First-principles data

Calculations on Sr15PdTi16O48 (space group I4mm) with HSE yield a magnetic moment of 0.00 Bohr magnetons per atom. With r²SCAN+D4, we obtain for monoclinic silicon(IV) selenide (space group P2$_1$/c, No. 14) a magnetic moment of 0.00 Bohr magnetons per atom. Calculations on HgRh2S4 (space group P2/m) with r²SCAN yield a magnetic moment of 0.00 Bohr magnetons per atom. Calculations on Cs3Y2I9 (space group P-3m1) with r²SCAN yield a magnetic moment of 0.00 Bohr magnetons per atom. With r²SCAN, we obtain for Ru3Al2Si2 (space group I4/mmm) a magnetic moment of 0.00 Bohr magnetons per atom. Calculations on monoclinic Ta$_{13}$O$_{33}$ (space group C2, No. 5) with r²SCAN yield a magnetic moment of 0.00 Bohr magnetons per atom. With r²SCAN+rVV10, we obtain for orthorhombic TiAu$_2$K$_2$Te$_4$ (space group C222, No. 21) a magnetic moment of 0.00 Bohr magnetons per atom. With r²SCAN, we obtain for cubic InCu$_2$Th (space group Fm$\bar{3}$m, No. 225) a magnetic moment of 0.00 Bohr magnetons per atom.